Formula & Case & Method & Remark & Result \\
\hline
otherwise H-terminated Ge(110) & band of the Ge-H stretch of GeH bonded to three Ge (2 modes per cell) at the reacting site after the step GeH4(g) → GeH3* + H* (at two bonded surface atoms (bare Ge and bare Ge)), cell covering 1.4 square nanometres & r²SCAN+rVV10 & the product may have lower forms & lowest harmonic frequency in the band 2039 cm-1; upper end of the band's harmonic frequency range 2044 cm-1 \\
A-lanthana & Zn-for-La substitution (Zn_La), overall spin moment 0 μB when the defect charge is -1, 1 μB when it is -2 & DD-r²SCAN & one charge is never the lowest (negative U); from an extrapolated curve; such values missed their lab check & relaxation energy in charge state -2, from the equilibrium geometry of charge state -1 1.19 eV \\